Computed values

PBEsol gives lanthanum zirconium nitride (LaZrN$_{2}$) (R-3m, #166) a density of states within about 0.4 eV of the Fermi level of 0.275 states/eV per atom.
r2SCAN+rVV10 gives the Co(Ag) defect (site 1 of 2) in tetragonal BeAg₂SiSe₄ (I4̄) (1 in 10) a net spin moment of the cell of 2 μB and a largest spin moment on one atom of 1.901 μB.
PBEsol gives $\mathrm{Pd_{Ru}}$ (site 1 of 2) in Ru$_{3}$Rh$_{2}$CoAl$_{6}$ intermetallic (C2/m, #12) (1 in every 6 substituted) a substitution energy of -0.79 eV.
r2SCAN gives RbKCl2F12 (R-3) a density of 3.046 g/cm³, a mean distance to the nearest neighbour of 1.935 Å, a lattice constant a of 7.435 Å, a lattice constant c of 14.47 Å, a mean distance from K to its 12 nearest neighbours of 2.894 Å and a mean distance from Rb to its 12 nearest neighbours of 2.960 Å.
r2SCAN+rVV10 predicts that the (10-10) face of cobalt nickel germanide (CoNiGe) (P-62m, #189) (film thickness 11.4 Å) has a density of states within about 0.2 eV of the Fermi level of 0.579 states/eV per atom, a spin polarisation near the Fermi level of -39.42 % and a largest spin moment on one atom of 1.697 μB.
r2SCAN+SOC gives $\mathrm{Pb_{Mg}}$ in Mg$_{2}$AuZn$_{3}$ intermetallic (R-3m, #166) (12.5% Pb-doped) (remark: doubtful) a density of states within about 0.4 eV of the Fermi level of 0.268 states/eV per atom.
PET-MAD-S 1.6 (machine-learned potential) gives neutral $\mathrm{Se_{Sn}}$ in ordered Sn$_{0.5}$Ge$_{0.5}$Se$_{2}$ (Pc, #7) (relative to the pure elements, supercell of 36 atoms) a defect formation energy of 2.61 eV.
r2SCAN+D4 gives the tetragonal CeCu₂Si₂ (100) surface (I4/mmm) (8.1 Å film) a density of states within about 0.2 eV of the Fermi level of 1.573 states/eV per atom.